Calculated properties

bond cleavage in Ti(CH3)Cl3* giving Ti(CH3)Cl2* + Cl* on Si-terminated C54-TiSi2(111) after preadsorption of 17.6 Ti atoms nm⁻², lateral cell area: 1.36 nm² by RPBE//rev-vdW-DF2 (remark: the program warned about an electronic state) -> ETS − E(gas-phase reactant) -3.59 eV
displacement of 2 H2O from [Hg(C2H3N3)(H2O)5]²⁺(aq) by C2H3N3(aq) to form [Hg(C2H3N3)2(H2O)3]²⁺(aq), ligand, in any protonation state: 1,2,4-triazole by ωB97M-V/SMD//B3LYP-D4 with 12 explicit outer waters (remark: this method missed its lab check; the method's mean absolute error on like measurements is 2.5 log units) -> log10 of the complex formation constant at 25 °C 6.2, standard Gibbs free energy of reaction at 25 °C -35.5 kJ/mol
2×1-reconstructed Si(100) slab with both atoms of every dimer singly H-terminated, surface Si atom (bonded to H and 3 Si, and to Ni of the adsorbate; 0.2 Å below the adsorbate-free surface's top heavy atom) beside the adsorbed product of the step Si-H* + Ni(iPr-amd)2 → Si-Ni(iPr-amd)* + HiPr-amd (iPr-amd = N,N'-diisopropylacetamidinato), surface coverage 0.85 nm⁻² by r²SCAN on r²SCAN+rVV10 geometries (remark: the product may have lower forms) -> ground-state Bader charge of Si 0.29 e, Si Bader charge (core-hole state, incl. hole charge) -0.90 e
O-vacancy defect close to the Al2O3-on-InAs(001) interface (InAs termination: In), 0.4 Å into the amorphous Al2O3 from interface 1, the upper cation-terminated (001) face of InAs against Al2O3, total charge 0, reaction: the O vacancy + H2 → 2 H on its cations by DFT (r2SCAN) (remark: one path at one site in one model; the H2 is bound to the site; an end point may not be fully relaxed; may include a change elsewhere in the stack; the path dips below its start; the reactants have a lower arrangement; not checked against measurements) -> forward activation energy 0.04 eV, energy of the final state relative to the initial state -0.87 eV
splitting of adsorbed PH3 into adsorbed PH2 and one hydrogen adatom on the silicon-terminated (10-11) plane of hexagonal MoSi2 by harmonic transition-state theory on optB88-vdW//rev-vdW-DF2 (remark: the same calculation in rev-vdW-DF2 missed its lab check on barriers) -> base-10 logarithm of the forward reaction rate constant in s⁻¹ at 200 °C 8.6, base-10 logarithm of the forward reaction rate constant in s⁻¹ at 300 °C 9.3, base-10 logarithm of the forward reaction rate constant in s⁻¹ at 400 °C 9.9, log₁₀ of the surface reaction probability per collision from the gas phase at 300 °C -0.2
pristine Rh(111), band of the antisymmetric deformation of CH3 bonded to N (the higher in wavenumber of 2 such; 2 modes per cell) at the reacting site before the step NMe2* + H* → HNMe2 (earlier: HNMe2 dissociates at a bond to H), A_cell = 1.0 nm² by r²SCAN+rVV10 (remark: not checked against measurements) -> surface-normal component of the infrared intensity per cell 4.0 km/mol
monoclinic HfO2, C–Ta complex (C_O–Ta_Hf), q = +2, S = 1/2, 3-fold coordinated O site with a mean Hf–O distance of 2.08 Å, approximate C1 symmetry by r²SCAN on HSE06 geometries -> net unpaired spin on all carbon atoms combined 0.68 electrons, net unpaired spin on all hafnium atoms combined 0.03 electrons, net unpaired spin on all oxygen atoms combined 0.25 electrons, net unpaired spin on all tantalum atoms combined 0.05 electrons
pristine Mo(110), band of the antisymmetric C-H stretch of CH2 bonded to C and Zn (mixed with the antisymmetric C-H stretch of CH3 bonded to C; one mode per cell) at the reacting site after the step ZnEt2 → ZnEt* + Et*, A_cell = 1.1 nm² by r²SCAN+rVV10 (remark: not checked against measurements; the product may have lower forms) -> surface-normal component of the infrared intensity per cell 6.5 km/mol
amorphous In-Ga oxide (In:Ga = 1:2), In atom (neighbours O at 2.12, 2.14, 2.15, 2.15 and 2.18 Å; nearest metal Ga at 2.99 Å; 4.32 Å from the defect) at an O vacancy holding one H (charge 0; as H on metal; the missing O was bonded to 1 In and 2 Ga; nearest metals Ga at 1.8 Å, In at 2.2 Å, Ga at 2.3 Å, Ga at 3.3 Å and Ga at 3.7 Å) by LAK on r²SCAN geometries (remark: a learned potential made the glass; this form is never the stable one in HSE06) -> s-projected atomic spin population (PAW sphere) 0.006 electrons, on-site p spin magnetisation within the PAW radius 0.003 electrons, d component of the site-projected spin magnetisation (PAW sphere) 0.001 electrons
3C-GaP, Mg–Mg complex (Mg_Ga–Mg_Ga), charge -1, spin 1/2, about C2v symmetry, nucleus: P with 3 Ga at 2.33 to 2.35 Å and 1 Mg at 2.48 Å, 3.89 Å from the atom with the most spin, mean of 2 alike by r²SCAN on HSE06 geometries (remark: probably depends on the cell's size) -> spin density integrated over the atom's Voronoi cell 0.082 electrons
gas-phase electron-impact reaction e + Co(SiCl3)(CO) → Co(SiCl3)⁺ + CO + 2e with rearrangement of the cation by CCSD(T)//ωB97X-D3(BJ) (remark: not checked against measurements; a ground state's spin is unsure) -> 0 K thermochemical threshold energy 9.46 eV
aqueous equilibrium [Mn(H2O)6]³⁺ + C2H4O7P2⁴⁻ ⇌ [Mn(C2H5O7P2)(OH)(H2O)3]⁻ + 2 H2O, ligand, in any protonation state: 1-hydroxyethane-1,1-diphosphonate by ωB97M-V/SMD//B3LYP-D4 with no outer waters (remark: this method missed its lab check; the method's mean absolute error on like measurements is 9.3 log units) -> log10 of the complex formation constant at 25 °C 59.3, standard Gibbs free energy of reaction at 25 °C -338.7 kJ/mol
InSb (F-43m) with Si on 1.56% of the Sb sites (2.3×10²⁰ cm⁻³), periodic array of neutral dopants, at the undoped r2SCAN+rVV10 lattice, no spin-orbit coupling by TASK on r²SCAN geometries (remark: not checked against measurements) -> dopant scattering strength for holes 0.18 eV from the band edge at scattering vector 0.42 Å⁻¹, as rms matrix element times cell volume 36 eV Å³
dissociation of adsorbed Ru(CH2CHCHCH2)(CO)3 into adsorbed Ru(CH2CHCHCH)(CO)3 and H on O-precovered Ru(0001) (10.1 O atoms per nm²), lateral cell area: 1.59 nm² by harmonic transition-state theory on optB88-vdW//rev-vdW-DF2 (remark: the same calculation in rev-vdW-DF2 missed its lab check on clean surfaces' barriers; a ligand is bound by another atom than usual; may be too fast, as any rise to the separated fragments isn't counted) -> base-10 logarithm of the forward reaction rate constant in s⁻¹ at 200 °C 2.1, base-10 logarithm of the forward reaction rate constant in s⁻¹ at 300 °C 4.0, base-10 logarithm of the forward reaction rate constant in s⁻¹ at 400 °C 5.3
amorphous indium gallium oxide with an atomic In:Ga ratio of 1:1, In atom (bonded to 5 O; 3.58 Å from the defect) at an O vacancy holding one H (charge +1; as H on metal; the missing O was bonded to 2 In and 1 Ga; nearest metals Ga at 1.7 Å, In at 2.2 Å, In at 2.3 Å, In at 3.6 Å and In at 3.7 Å) by DFT (r2SCAN) (remark: not checked against measurements; a learned potential made the glass; without the cell's charged background, about 0.2 eV higher per unit of positive charge; with the core hole its sign may differ) -> initial-state ΔBE(In 1s) vs. the In mean in the defect-free film -0.13 eV, In 1s binding energy shift without final-state effects, relative to the same atom in the absence of the defect -0.01 eV
an O vacancy with added 2 F near the interface of orthorhombic HfO2(100) on amorphous SiO2, 0.7 Å into the orthorhombic HfO2 from interface 1 by DFT (r2SCAN) (remark: one site in one model; includes a wider rearrangement of the stack; not checked against measurements) -> total detachment energy of 2 F to free atoms at unchanged charge state +1 9.35 eV, total detachment energy of 2 F to free atoms at unchanged charge state 0 12.50 eV, binding energy (positive if bound) relative to 2 free F atoms (Fermi level at the CBM of orthorhombic HfO2) 12.50 eV
hydroxylated α-cristobalite SiO2(101) (single silanols, 4.9 OH/nm²), band of the rock of CH2 bonded to C and N (mixed with the rock of CH2 bonded to two C; the highest in wavenumber of 4 such; one mode per cell) at the reacting site after the step O-H* + SiMe3(NC4H8) → O-SiMe2(NC4H8)* + CH4, A_cell = 1.6 nm² by DFT-PBEsol (remark: not checked against measurements; the product may have lower forms; rough, from few k-points) -> infrared intensity per cell, sum of the two in-plane polarizations 1.8 km/mol
amorphous SiOCN with 11% H (modelled as Si40O40N18C10H14), reaction Si-N + H2S → Si-SH + H-N of one molecule with one Si-N bond, at one 1.74 Å bond picked as typical, with the attacked Si bonded to 3 O and 1 N, and the leaving N to 1 H and 2 Si at angles of 107° and 139° to the bond, before the molecule comes by r²SCAN+rVV10 (remark: the glass is a bond-switching model) -> net Bader charge of the silicon atom under attack 3.22 e, net atomic charge of the leaving N from Bader analysis -1.96 e
F on O's site in amorphous Ga-Zn oxide (Ga:Zn = 1:1), mean over 7 sites with 2 Ga + 1 Zn around the replaced O by hybrid DFT (HSE06) (remark: a learned potential made the glass; not checked against measurements) -> Fermi level, counted upwards from the conduction band minimum, at which the ion takes two electrons and parts into a neutral O vacancy and a distant ion (charge +1) 0.04 eV
Al-substituting Mo at the [001] symmetric tilt Σ5 (310) grain boundary in CsCl-type IrAl, Γ = 1/0.85 atoms/nm² by RPBE (remark: not checked against measurements) -> minimum segregation energy over all sites, relative to a substitutional site in bulk IrAl (negative if bound) -1.70 eV
4H-SiC, complex formed by a vanadium-on-Si substitution and a H interstitial, 4H polytype, charge -1, spin 1/2, on the hexagonal site of Si, about Cs symmetry, nucleus: C with 3 Si at 1.85 to 1.88 Å and 1 V at 1.97 Å, 1.97 Å from the atom with the most spin by DD-PBE0 on HSE06 geometries (remark: a mean over unlike nuclei or directions) -> isotropic ¹³C hyperfine coupling constant -15.6 MHz, anisotropic ¹³C HFC A_aniso (A∥ = A_iso + 2A_aniso) -0.41 MHz, spin density integrated over the atom's Voronoi cell -0.023 electrons
amorphous phase of In-Ga-Zn-O with 3:1:1 cation stoichiometry, O atom (neighbours Ga at 1.90 Å (which has 4 O), Zn at 2.01 Å (4 O), In at 2.17 Å (5 O), In at 2.28 Å (6 O)), no defects, quench #6, broadening = 1 eV, energy calibrated to expt. ZnO peak by r²SCAN with a full core hole (remark: not checked against measurements; a learned potential made the glass) -> peak absorption cross section at the oxygen K edge (1st peak out of 3) 1.51 Mb, O K-edge XAS intensity at the top of peak 2 of 3 (as a cross section) 0.70 Mb, O K-edge absorption cross section at the 3rd of 3 peaks 0.42 Mb
monoclinic ZrO2 [P2_1/c], Sc–Sc complex (Sc_Zr–Sc_Zr), charge -1, spin 1/2, about C1 symmetry, nucleus: Sc with 7 O at 2.06 to 2.27 Å, part of the defect, 2.15 Å from the atom with the most spin by hybrid DFT (HSE06) (remark: transition-metal guests' couplings missed their lab check; this charge is never the stable one) -> isotropic ⁴⁵Sc hyperfine coupling constant A_iso -14.0 MHz, (A∥ − a_iso)/2 for the ⁴⁵Sc nucleus 0.36 MHz
diffusion of the substitutional Cr–V_Ni complex along the [1-10]-axis Σ3 (111) symmetric tilt grain boundary of NiAl (CsCl type) by DFT (r2SCAN) (remark: not checked against measurements; a path might leave an antisite behind; a lower path may exist) -> ΔEm ([1-10]) 2.52 eV, ΔEm ([11-2]) 2.52 eV, lowest activation energy for migration along the boundary minus that in the bulk -0.39 eV, migration barrier in the easiest direction minus the bulk's, plus the segregation energy -0.91 eV